DFT results

Task: estimate the TASK on r²SCAN+rVV10 geometries result for a polar Pca2_1 Hf0.5Zr0.5O2(001) slab between the (110) faces of two molybdenum electrodes shorted together (8 cation planes thick, ordered alloy, bcc Mo strained to fit the film, abrupt single-domain model, polarization counted from cubic fluorite, with 1/6 O added for each outermost cation at its top interface, at the bottom electrode) (remark: the same calculation in r2SCAN+rVV10 missed its lab check; includes any change in the interface's bonding).
Answer: Φ_n(P away from electrode) − Φ_n(P toward electrode) -0.03 eV

Task: estimate the LDA on r²SCAN+rVV10 geometries result for a short-circuited TiN(001)/PbZr0.5Ti0.5O3(001)/TiN(001) heterostructure with PbZr0.5Ti0.5O3 in the tetragonal P4mm phase (16 cation planes thick, ending in (Zr,Ti)O2 below and PbO above, ordered alloy, rock-salt TiN strained to fit the film, abrupt single-domain model, at the top electrode) (remark: the same calculation in r2SCAN+rVV10 missed its lab check; the electrode is strained by up to 5.5%; sensitive to spin; a band edge may be pinned at the Fermi level; carriers spilled into the film in r2SCAN+rVV10, so barriers and fields reflect a pinned band edge, not the interface; electrons in the film probably pin an interface's barrier; includes any change in the interface's bonding).
Answer: Φ_n(P away from electrode) − Φ_n(P toward electrode) -0.16 eV

Task: estimate the RPBE on r²SCAN+rVV10 geometries result for ferroelectric orthorhombic (Pca2_1) HfO2(001) sandwiched between CoAl(110) electrodes under short-circuit conditions (sharp-interface monodomain model, 8 cation planes, CoAl (CsCl prototype) strained to the film's in-plane cell, cubic fluorite reference for P) (remark: the same calculation in r2SCAN+rVV10 missed its lab check; the electrode is strained by up to 7.3%; includes any change in the interface's bonding).
Answer: Φ_n(P away from electrode) − Φ_n(P toward electrode) -1.21 eV

Task: estimate the RPBE on r²SCAN+rVV10 geometries result for an orthorhombic (Pca2_1) HfO2(001) ferroelectric capacitor with Ta-terminated TaC(111) electrodes at zero bias (d = 8 cation planes, B1-phase TaC strained to be commensurate with the film, one domain, abrupt junctions, P referred to the cubic fluorite parent phase) (remark: the same calculation in r2SCAN+rVV10 missed its lab check; includes any change in the interface's bonding).
Answer: Φ_n(P away from electrode) − Φ_n(P toward electrode) -0.80 eV

Task: estimate the RPBE on r²SCAN+rVV10 geometries result for a polar Pca2_1 Hf0.5Zr0.5O2(001) slab between the (110) faces of two tungsten electrodes shorted together (8 cation planes thick, ordered alloy, bcc W strained to fit the film, abrupt single-domain model, polarization counted from cubic fluorite, with 1/6 O removed for each outermost cation at its top interface, at the top electrode) (remark: the same calculation in r2SCAN+rVV10 missed its lab check; includes any change in the interface's bonding).
Answer: Φ_n(P away from electrode) − Φ_n(P toward electrode) -0.36 eV

Task: estimate the spin-polarized r²SCAN+rVV10 on geometries relaxed without spin result for a shorted capacitor of polar (Pca21) Hf0.5Zr0.5O2 (001) between Ta-ended TaN(111) electrodes (8 cation planes thick, ordered alloy, rock-salt TaN strained to fit the film, abrupt single-domain model, polarization counted from cubic fluorite) (remark: the same calculation in r2SCAN+rVV10 missed its lab check; an electrode reconstructed; includes any change in the interface's bonding).
Answer: Φ_n(P away from electrode) − Φ_n(P toward electrode) -0.81 eV

Q: What does PBEsol with a finer k-mesh on r²SCAN+rVV10 geometries give for the TiN/Al0.67Sc0.33N/TiN stack in short circuit ((0001)-oriented wurtzite film, Ti-terminated (111) electrodes) (8 cation planes thick, ordered alloy with zigzag chains of the rarer cation, rock-salt TiN strained to fit the film, abrupt single-domain model, with 1 N removed and 1 O added for each outermost cation at its top interface, at the top electrode) (remark: the same calculation in r2SCAN+rVV10 missed its lab check; the electrode is strained by up to 5.6%; a band edge is near the Fermi level in r2SCAN+rVV10, so carriers may spill into the film; includes any change in the interface's bonding)?
A: The Φ_n(P away from electrode) − Φ_n(P toward electrode) is 0.89 eV.

Task: estimate the TASK on r²SCAN+rVV10 geometries result for a shorted capacitor of polar (Pca21) ZrO2 (001) between W(110) electrodes (8 cation planes thick, bcc W strained to fit the film, abrupt single-domain model, polarization counted from cubic fluorite, with 1 O removed for each outermost cation at its top interface, at the bottom electrode) (remark: the same calculation in r2SCAN+rVV10 missed its lab check; includes any change in the interface's bonding).
Answer: Φ_n(P away from electrode) − Φ_n(P toward electrode) -0.60 eV